## Sr5Pt2Ag (space group No. 140), 4f7/2 core orbital of platinum
HSE results
core-level binding energy referenced to the Fermi level: 70.04 eV

## FeTi4S8 (space group No. 12), 2p core orbital of sulfur, reference: 2H-TaS2, in space group 194
r²SCAN results
core-level binding energy referenced to the Fermi level: 161.30 eV
shift in binding energy: 0.49 eV
ΔBE (initial-state contribution): 0.55 eV
final-state contribution to the core-level shift: -0.06 eV

## β-molybdenum diboride, 3d core orbital of molybdenum, reference: molybdenum, in space group 229
r²SCAN results
core-level binding energy referenced to the Fermi level: 228.03 eV
shift in binding energy: 0.13 eV
ΔBE (initial-state contribution): 0.19 eV
final-state contribution to the core-level shift: -0.06 eV

## Heusler Ni2NbAl, 2p core orbital of aluminum, reference: aluminium, in space group 225
r²SCAN results
core-level binding energy referenced to the Fermi level: 72.16 eV
shift in binding energy: -0.54 eV
ΔBE (initial-state contribution): -0.95 eV
final-state contribution to the core-level shift: 0.42 eV

## B2 CoGa (space group No. 221), 2p core orbital of cobalt, reference: CoTe2, in space group 164
r²SCAN results
core-level binding energy referenced to the Fermi level: 777.91 eV
shift in binding energy: -0.15 eV
ΔBE (initial-state contribution): 0.04 eV
final-state contribution to the core-level shift: -0.19 eV

## Y5Pt2In4 (space group No. 55), 4f core orbital of platinum, reference: platinum, in space group 225
r²SCAN results
core-level binding energy referenced to the Fermi level: 71.92 eV
shift in binding energy: 0.85 eV
ΔBE (initial-state contribution): 0.10 eV
final-state contribution to the core-level shift: 0.75 eV